{"compound": "Zn₅STe₄", "space_group": "I-4m2", "method": "HSE06 hybrid DFT", "theoretical lowest direct band-gap energy E_dir [eV]": 2.079}